bare TiN(100), MoO2Cl2 adsorbed on a full inhibitor layer of CF3C2H4SH (bound by CF3C2H4SH → C3H4SF3* + ½ H2; 5.6 per nm²), 1.78 nm² cell by optB88-vdW//r2SCAN+rVV10 (remark: not checked against measurements; its electronic state is in doubt) → molecular adsorption energy (negative if bound) -0.35 eV
amorphous HfO2 with 6.7 OH per 100 Å² of surface, trimethylgallium adsorbed on a full inhibitor layer of aniline (bound by aniline + OH* → C6H6N* + H2O; 4.2 per nm²), less one molecule per cell,, lateral cell area: 1.19 nm² by rev-vdW-DF2//r2SCAN+rVV10 (remark: not checked against measurements; one patch of a glass that a learned potential made) → molecular adsorption energy (negative if bound) -0.56 eV
clean (110) surface of tungsten, tris(dimethylamino)silane adsorbed on a full inhibitor layer of aniline (bound by aniline → C6H6N* + ½ H2; 2.7 per nm²), less one molecule per cell,, lateral cell area: 1.48 nm² by r2SCAN+rVV10 (remark: not checked against measurements) → molecular adsorption energy (negative if bound) -1.11 eV